Computed values

1. Si2GeC (P-4m2), neutral C-on-Si antisite, 32-atom cell: optB88-vdW density of states within about 0.4 eV of the Fermi energy 0.208 states/eV per atom
2. MoB₂ (P6₃/mmc, No. 194): DFT-PBEsol density of states within about 0.4 eV of the Fermi energy 0.291 states/eV per atom
3. TaNbWP₃ (P3m1, No. 156): DFT-PBE density of states within about 0.4 eV of the Fermi energy 0.343 states/eV per atom
4. Co₃NiSi₈ (Pm3̄m, No. 221), Zn_Si center, 1 in 16: DFT-PBEsol density of states within about 0.4 eV of the Fermi energy 0.357 states/eV per atom